PBE predicts that Pd3NiGe2Si2 [Pm] (+0.75% uniaxial strain parallel to [100]) has a maximum first-shell bond length around nickel of 2.494 angstrom and an average strain perpendicular to the loading direction of -0.261 %.

TPSS gives ordered PbS0.5Se0.5 [P4/mmm] (+3% [001] uniaxial strain, lateral dimensions fixed) a lowest ω_opt(Γ) (< 0 if imaginary) of -61.08 cm^-1.

r2SCAN+rVV10 gives Sc5InN6 [C2/m] a theoretical smallest valence-to-conduction band gap at the same k-point of 0.902 eV.

PBE gives HfTaO4 [P2_1/c] a density of 9.459 g cm⁻³, a ⟨dNN⟩ of 2.052 angstrom, an a of 5.783 angstrom, a b-axis length of 4.850 angstrom, a length of lattice vector c of 5.834 angstrom and a β (conventional cell) of 114.7 deg.

PBE+U gives MnS [I-4m2] a magnetic moment per atom of 0.00 μB/atom.

PBE+D3(BJ) predicts that ZnCl2 [P4_2/nmc] has a Voigt–Reuss–Hill shear modulus of 9.65 GPa, a Young's modulus E in the Hill approximation of 24.70 GPa, a C11 of 59.18 GPa, a C12 of 1.31 GPa and a C13 of 12.01 GPa.

LDA predicts that ordered Hf0.25Zr0.75N [Cmmm] (strained +3.38% in shear between [100] and [001]) has a theoretical Eg of 0.00 eV.

PBE gives TiMn2P [I4_1/amd] a maximum local spin moment of 0.000 μ_B.

LDA predicts that SnSeTe [P3m1] has a C33 of 75.29 GPa and a C44 of 12.37 GPa.

PBE+D2 predicts that CuNbO3 [C2/m] (remark: doubtful: it includes the strain energy of another functional's geometry) has a formation enthalpy of -1.90 eV/atom.

PBE gives Nb6PtPd [P4/mmm] an a of 4.494 angstrom, a length of lattice vector c of 6.853 angstrom, a density of 10.31 g cm⁻³, a ⟨dNN⟩ of 2.825 angstrom, a min. Nb–1NN distance of 2.825 angstrom and a maximum first-shell bond length around niobium of 3.427 angstrom.

GFN1-xTB (tight binding) gives ordered MoS1.25Se0.75 [Cm] (remark: doubtful: it relaxed to a cell whose proportions differ from the given one's by over 8%) a cell volume per atom of 18.7 Å^3/atom.